Simulation summary

Co<sub>4</sub>Ni<sub>8</sub>Ga (space group No. 12) by DFT-r2SCAN → maximum magnetic moment on an individual atom 2.00 μB, μ_0M_s 1.01 T, absolute DOS spin polarization at E<sub>F</sub> 60 %, ferromagnetic stabilization energy relative to the lowest competing magnetic order 31 meV per magnetic atom
ZrTiNb<sub>2</sub>O<sub>6</sub>N<sub>2</sub> (space group No. 2) by a fit to the RPA's screening (on r2SCAN's bands) → screening wave vector 1.45 Å⁻¹
Sc<sub>2</sub>ON (space group No. 123) by DFT-r2SCAN → D<sub>calc</sub> 4.48 g/cm^3, cohesive energy per atom 6.65 eV/atom, density of states at the Fermi level 0.254 per eV per atom
Ti<sub>4</sub>B<sub>4</sub>CN (space group No. 166) by DFT-r2SCAN → electrical resistivity due to phonon scattering at 300 K in the direction of highest conductivity, calculated with r²SCAN 13.94 μΩ·cm, resistivity anisotropy ρ<sub>max</sub>/ρ<sub>min</sub> (r2SCAN) 1.51, ρ<sub>ph</sub>(77 K) from Ziman's formula with r2SCAN 0.81 μΩ·cm, r2SCAN phonon-limited TCR at 300 K 0.495 % per K, Drude scattering time τ at 300 K 13.3 fs, plasma energy ħω_p (r2SCAN) 4.53 eV